Calculated properties

m-zirconium oxide, substitutional Mg impurity at the Zr site (Mg_Zr), spin magnetic moments of 1 and 0 μB in charge states +1 and 0, respectively by DD-r²SCAN (remark: the same atoms are lower as another defect; such values missed their lab check) -> vertical luminescence energy for conduction-band electron capture, initial defect charge +1 3.31 eV
initially bare Si(100), with buckled dimers (p(2×2)), then modified (added Br: 3.4 per nm²), recoil ejection of Br from the surface, kick along the outward normal to the Br atom, which has 1 Br-Si bond to the surface and is outermost, 1.18 nm² cell at 0 K, one trajectory after a recoil of 4.746 eV by r²SCAN molecular dynamics -> ΔE_pot at 16.28 fs 0.78 eV, ΔE_pot at 35.22 fs 1.78 eV, ΔE_pot at 58.12 fs 2.79 eV, ΔE_pot at 85.95 fs 3.48 eV, ΔE_pot at 121.72 fs 3.83 eV, ΔE_pot at 169.41 fs 3.88 eV
polar orthorhombic (Pca21) Hf₀.₅Zr₀.₅O₂ with Sc on 12.5% of the cation sites and compensating vacancies on 3.12% of the O sites, in-plane lattice fixed to the polar phase's (001) plane at 0% biaxial strain, most stable orientation of this phase, one Hf₁₄Zr₁₄Sc₄O₆₂ special quasirandom structure by DFT-r2SCAN (remark: not checked against measurements) -> shortest axis of the pseudocubic unit cell 5.054 angstrom, second-longest pseudocubic lattice parameter 5.096 angstrom, longest edge of the pseudocubic cell 5.235 angstrom
baddeleyite-type hafnium dioxide, pair made of a substitutional Si impurity at the Hf site and a substitutional Ti impurity at the Hf site (Si_Hf–Ti_Hf), charge +1, spin 1/2, about C1 symmetry, nucleus: O with 3 Hf at 2.06 to 2.16 Å, 2.57 Å from the atom with the most spin by DFT-HSE06 (remark: a lower, rearranged state exists) -> integrated p spin density inside the atomic PAW sphere 0.010 electrons
tetragonal (P42/nmc) ZrO2 with Y on 12.5% of the cation sites and compensating vacancies on 3.12% of the O sites, clamped to the polar phase's (111) plane at +2% biaxial strain, in its own lowest orientation, one quasi-random Zr28Y4O62 cell by DFT-PBEsol (remark: the same calculation in r2SCAN+rVV10 missed its lab check; the polar phase is strongly distorted; a more distorted form of the stress-free polar phase is lower; the tetragonal cell is distorted, and is tetragonal only on average) -> energy relative to the polar o-phase (Pca2_1) film -38.2 meV per formula unit
aqueous cleavage of the Si-Si bond of SiH(OSiH3)(SiH3)-SiH3 (a cluster model of silicon's native oxide) by water (helped by H3PO4), associative pathway, 3 additional explicit waters, etchant concentration 1 mol/L by B3LYP-D4/C-PCM (remark: this method missed its lab check) -> ΔG at 25 °C from the lower to the upper of the two points defining the ωB97M-V barrier 136.6 kJ mol⁻¹
Ti-doped antipolar orthorhombic Pbca HfO₂ with 6.25% of the cation sites occupied by Ti, in-plane lattice fixed to the polar phase's (001) plane at 0% biaxial strain, most stable orientation of this phase, one Hf₃₀Ti₂O₆₄ special quasirandom structure by DFT-PBEsol (remark: not checked against measurements) -> calculated bandgap (counting any defect levels) 3.04 eV
gaseous WCl5(py), name: pentachloro(pyridine)tungsten by ωB97X-D3(BJ) -> maximum Hirshfeld spin population on a single Cl atom 0.08, Hirshfeld N_α − N_β on the pyridine ligand 0.02